Simulation summary

We ran hybrid DFT (HSE06) on the (311) surface plane of L12 GaFe$_3$ in #221 (6.5 Å film) and found that its calculated band gap is 0.00 eV.
We ran optB88-vdW on a neutral Sb antisite on the Ga site (site 4 of 5) in AlGa$_5$InSb$_7$ in #8 (28-atom cell) and found that its calculated energy gap between occupied and unoccupied states is 0.000 eV.
We ran optB88-vdW on Zn replacing Ni in NiCr$_3$ in #223 (1 in 8) (remark: doubtful: it includes the strain energy of another functional's geometry) and found that its substitution energy is 0.48 eV.
When Hf$_5$S$_7$Se$_3$ in #8 is calculated with r2SCAN+rVV10+SOC (remark: doubtful: it includes the strain energy of another functional's geometry), the ΔE$_f$ is -1.78 eV/atom.
We ran DFT (r2SCAN) on a neutral Ca vacancy defect in Al$_3$AgAu$_4$Ca$_2$ in #115 (30-atom cell) and found that its mean radial displacement of the defect's first coordination shell (positive outward) is -0.009 Å and its largest displacement of a host atom is 0.138 Å.
When Al replacing Zn (3-fold site) in Zn$_3$RhCa$_3$ in #2 (1 in 12) is calculated with r2SCAN+SOC (remark: doubtful: it includes the strain energy of another functional's geometry), the substitution energy is -0.56 eV.
When the (11-20) surface plane of Sn$_2$Rh$_4$YCa in #187 (6.7 Å film) is calculated with DFT (r2SCAN), the work function Φ is 3.81 eV.
When the neutral K interstitial in Cu$_3$AsS$_4$ in #215 (32-atom cell, from the pure elements) is calculated with hybrid DFT (HSE06) (remark: doubtful: it includes the strain energy of another functional's geometry), the formation enthalpy is 1.66 eV.
We ran WC on a neutral La antisite on the Ba site in La$_2$BaSe$_3$ in #164 (24-atom cell, from the pure elements) (remark: doubtful: it includes the strain energy of another functional's geometry) and found that its formation enthalpy is 0.69 eV.
We ran hybrid DFT (HSE06) on the (001) surface plane of SnCdK$_2$S$_4$ in #121 (13.4 Å film) and found that its surface energy σ is 0.75 J/m2.
We ran optPBE-vdW on a (110) thin film of Pd$_2$Cr$_3$ (about 8 Å thick, with V for the outermost Cr) and found that its D(E) averaged from about 0.2 eV below to about 0.2 eV above E$_F$ is 0.980 states/eV per atom.
We ran DFT (r2SCAN) on the (100) surface plane of MnSrSi in #129 (5.9 Å film) (remark: doubtful: it includes the strain energy of another functional's geometry) and found that its surface energy σ is 1.12 J/m2.
When a neutral La vacancy defect (next to 9 Te) in BiLa$_4$Te$_7$ in #115 (24-atom cell, from the pure elements) is calculated with DFT-PBEsol, the formation enthalpy is 5.52 eV.
When the (010) surface plane of Ir$_3$B$_2$ in #43 (6.0 Å film) is calculated with hybrid DFT (HSE06), the calculated band gap is 0.00 eV.
When Cu$_2$CaAs$_2$ in #164 is calculated with PET-OMAD-S (machine-learned potential), the lowest q = 0 optical phonon frequency ν$_{opt}$ (minus sign if imaginary) is 74.75 cm^-1.
We ran DFT (r2SCAN) on Mo replacing Ta (site 3 of 3) in NbTa$_3$VC$_5$ in #160 (16.7% Mo) and found that its D(E) averaged from about 0.4 eV below to about 0.4 eV above E$_F$ is 0.396 states/eV per atom.
We ran DFT (r2SCAN) on Fe replacing Co in Co$_3$CrTa$_2$ in #166 (1 in 12) and found that its lattice constant a is 4.812 Å, its c is 11.35 Å, its average nearest-neighbor distance at the 6-coordinate dopant site is 2.378 Å and its ΔV$_{atom}$/V$_{atom}$ is 0.038 %.
When the (100) surface plane of Ag$_2$MgSiS$_4$ in #121 (5.5 Å film) is calculated with HSEsol, the ionization energy is 6.54 eV.
We ran hybrid DFT (HSE06) on a (001) thin film of TiGe (about 9 Å thick, with Zr for the outermost Ti) and found that its D(E) averaged from about 0.2 eV below to about 0.2 eV above E$_F$ is 0.247 states/eV per atom.
We ran hybrid DFT (HSE06) on the (010) surface plane of GaNi$_4$Ta in #12 (15.5 Å film) and found that its work function Φ is 4.65 eV.
When Zr3Se4 in C2/m is calculated with DFT (r2SCAN), the minimum interatomic distance is 2.681 Å.
When a neutral C vacancy defect (next to 4 Si) in SnSi$_4$C in #8 (36-atom cell) is calculated with DFT (r2SCAN), the D(E) averaged from about 0.4 eV below to about 0.4 eV above E$_F$ is 0.178 states/eV per atom.
When a neutral La antisite on the Tl site (site 1 of 2) in Tl$_2$LaRbI$_6$ in #146 (30-atom cell, from the pure elements) is calculated with r2SCAN+D3(BJ)-ATM (remark: doubtful: it includes the strain energy of another functional's geometry), the formation enthalpy is -0.29 eV.
When a neutral Se vacancy defect (next to 4 Mg) in Zn$_3$Mg$_2$SSe$_4$ in #160 (40-atom cell, from the pure elements) is calculated with hybrid DFT (HSE06) (remark: doubtful: it includes the strain energy of another functional's geometry), the formation enthalpy is 4.08 eV.
We ran PET-OMat-S (machine-learned potential) on CdZn$_3$Hf$_2$Mg$_2$ in #69 and found that its VRH shear modulus G is 42.26 GPa, its Young's modulus E in the Hill approximation is 107.7 GPa, its maximum phonon frequency at Γ (simulation cell) is 261.3 cm^-1, its alloy formation enthalpy from the P4/mmm parent compounds MgHfZn$_2$ and MgHfCd$_2$ is 22.36 meV per atom, its Poisson's ratio (Voigt–Reuss–Hill average) is 0.274 and its longitudinal wave velocity of the polycrystalline aggregate is 4.145 km s⁻¹.
We ran DFT (r2SCAN) on the (110) surface plane of CuAuBa$_2$ in #225 (11.0 Å film) (remark: doubtful) and found that its D(E) averaged from about 0.2 eV below to about 0.2 eV above E$_F$ is 1.054 states/eV per atom.
We ran DFT (r2SCAN) on S substituting for N in Nb2CN in Imm2 (12.5% S) and found that its D(E) averaged from about 0.4 eV below to about 0.4 eV above E$_F$ is 0.468 states/eV per atom.
When Mg$_2$SeTe in #123 is calculated with DFT (r2SCAN), the harmonic average of the effective mass of holes over crystal directions is 0.383 m_e.
When Sb replacing Se in BSeS in #2 (1 in 12) is calculated with HSE12s, the calculated largest energy gap near the Fermi level is 1.146 eV, the calculated energy gap between occupied and unoccupied states is 1.146 eV, the total magnetization of the cell is 1 Bohr magnetons and the largest local magnetic moment (spin contribution) is 0.189 Bohr magnetons.
We ran MS-PBEl on the neutral C interstitial in Pt$_8$Mn in #139 (27-atom cell) and found that its D(E) averaged from about 0.4 eV below to about 0.4 eV above E$_F$ is 0.961 states/eV per atom, its spin polarisation near the Fermi level is 14.27 %, its total magnetization of the cell is 13.68 Bohr magnetons and its largest local magnetic moment (spin contribution) is 3.892 Bohr magnetons.
When Na2NiPbO4 in P2/m is calculated with DFT-PBEsol, the bulk elastic modulus is 98 GPa.
When a neutral La vacancy defect in Al$_3$Pt$_2$La in #191 (36-atom cell, from the pure elements) is calculated with hybrid DFT (HSE06) (remark: doubtful: it includes the strain energy of another functional's geometry), the formation enthalpy is 4.82 eV.